DFT results

[B2GP-PLYP-D3(BJ)//ωB97X-D3(BJ)] gaseous Sc(OMe), name: methoxoscandium (remark: spin-contaminated): electronic energy of the triplet relative to the singlet = 0.45 eV
[HSE06 on r²SCAN geometries] amorphous oxide of In and Zn in the atomic ratio 1:2, In atom (bonded to 5 O; 2.54 Å from the defect) at an O vacancy holding two H (charge +2; as one H on metal and a hydroxyl; the missing O was bonded to 2 In and 2 Zn; nearest metals Zn at 1.9 Å, In at 2.0 Å, In at 2.3 Å, Zn at 3.0 Å and Zn at 3.5 Å) (remark: such values missed their lab check, which had only other elements; a learned potential made the glass): quadrupole coupling C_Q of ¹¹⁵In = 109 MHz
[rev-vdW-DF2] reaction Ni(EtCp)2(g) + 2 SiH4(g) → NiSi2(s) + 2 EtCpH(g) + 3 H2(g), EtCpH: 1-ethylcyclopentadiene (remark: this method missed its lab check, putting depositions too far uphill): electronic reaction energy = -2.35 eV, reaction free energy with each gas at 1 bar (200 °C) = -3.37 eV, reaction free energy with each gas at 1 bar (300 °C) = -3.58 eV, reaction free energy with each gas at 1 bar (400 °C) = -3.81 eV
[ωB97M(2)//PBE0-D3(BJ)] gas-phase reaction Zn(NMe2)2 → ZnH(NMe2) + MeN=CH2 (remark: not checked against measurements): reaction enthalpy at 298 K = 95.9 kJ/mol
[r²SCAN+rVV10//rev-vdW-DF2] H loss from cyclo[CH2CH2CH2CHCH]* to the surface, giving cyclo[CH2CH2CHCHCH]* + H*, on Co(0001) (remark: not checked against measurements): reaction energy (each species adsorbed separately) = 0.00 eV
[ωB97M-V without VV10//ωB97X-D3(BJ)] gaseous SiFCl2, name: dichlorofluorosilyl radical (remark: not checked against measurements): mean static electronic polarizability = 8.19 Å³
[harmonic transition-state theory on RPBE//rev-vdW-DF2] surface reaction AlH(CH3)2Cl_ads → AlH(CH3)Cl_ads + CH3_ads at the Al/Rh-terminated (110) surface of RhAl (remark: a bond is so stretched that an adsorbate may be little more than its pieces; only an estimate, as no saddle converged): log10 of the forward rate constant in s⁻¹ (200 °C) = 12.8, log10 of the forward rate constant in s⁻¹ (300 °C) = 12.8, log10 of the forward rate constant in s⁻¹ (400 °C) = 12.7
[ωB97X-D3(BJ)] gaseous CFClI2⁺, doublet, rearranged, cation of: chlorofluorodiiodomethane: Hirshfeld charge on the C atom = 0.06 e, Hirshfeld charge on the F atom = -0.01 e, Hirshfeld charge on the Cl atom = 0.11 e, Hirshfeld charge on each I atom = 0.42 e, Hirshfeld spin population on the C atom = 0.02, Hirshfeld spin population on the F atom = 0.00
[HSE06 + Boltzmann transport with a constant mean free path] Nb3Ir [Pm-3n], r2SCAN structure (remark: the same calculation in r2SCAN missed its lab check; the mean Hall coefficient's sign depends on the scattering that is assumed): apparent carrier density from the size of the mean Hall coefficient at 295 K = 7.61 ×10²² cm⁻³, Hall mobility at 295 K per nm of mean free path = 0.496 cm²/(V s)
[r²SCAN-D4//ωB97X-D3(BJ)] ion-pair production in the gas phase (e + TeHF → TeF⁺ + H⁻ + e) (remark: not checked against measurements): thermochemical threshold energy at 0 K = 11.01 eV
[r²SCAN+rVV10] amorphous Al2O3 surface bearing 7.2 OH groups per nm², MoO2Cl2 adsorbed on a full inhibitor layer of benzenethiol (bound by PhSH + OH* → C6H5S* + H2O; 2.7 per nm²), slab cell with a surface area of 1.11 nm² (remark: not checked against measurements; one patch of a glass that a learned potential made; the slab has a lower form): molecular adsorption energy (negative if bound) = -1.20 eV
[transition-state theory on CCSD(T)//PBE0-D3(BJ) with Lindemann falloff] gas-phase reaction cyclo[CH(SiCl3)CHCHCHCH] → cyclo[C(SiCl2)CHCHCHCH] + HCl (remark: the same calculation in ωB97M-V missed its lab check on main-group rates): log10 of the rate constant in s⁻¹ (300 °C, in 100 Pa of N2) = -13.8
[HSE06 on r²SCAN+rVV10 geometries] cerium-doped HfO2, monoclinic P21/c polymorph, 3.12% cation-site doping, zero pressure, one Hf31CeO64 SQS (remark: not checked against measurements): highest filled level relative to the polar Pca21 phase's (aligned at the anions) = 0.03 eV, lowest empty level relative to the polar Pca21 phase's (aligned at the anions) = 0.07 eV
[ωB97X-D3(BJ)] gaseous Rh(CO)2(NO)⁺, doublet, cation of: dicarbonyl(nitrosyl)rhodium: Hirshfeld charge on the Rh atom = 0.44 e, least positive Hirshfeld charge on one carbonyl ligand = 0.14 e, most positive Hirshfeld charge on one carbonyl ligand = 0.19 e, Hirshfeld charge on the nitrosyl ligand = 0.23 e, Hirshfeld spin population on the Rh atom = 0.15, lowest Hirshfeld spin population on one carbonyl ligand = 0.02
[r²SCAN-D4//ωB97X-D3(BJ)] cleavage of the GeI–Br bond in gas-phase GeBrI (remark: not checked against measurements): bond dissociation energy at 0 K = 3.43 eV
[transition-state theory on rev-vdW-DF2//r²SCAN+rVV10] clean (100) surface of TiN, reaction [C4H9S]* + Ru(dmbd)(CO)3 → [C4H9S]Ru(dmbd)(CO)2* + CO (Ru(dmbd)(CO)3 = tricarbonyl(2,3-dimethylbutadiene)ruthenium) at a full inhibitor layer of butanethiol (bound by BuSH → C4H9S* + ½ H2; 5.6 per nm²), less one molecule per cell,, cell footprint 1.78 nm², gas pressure set to 10 Pa (remark: not checked against measurements; from a constrained structure, not a true saddle; the reference layer relaxed to a lower form; with estimated vibrations): log10 of the reaction probability per collision (250 °C) = -32.9